DFT results

YNiGaAl3 (Cmcm) by DFT (r2SCAN) → DOS(E_F) 0.33 per eV per atom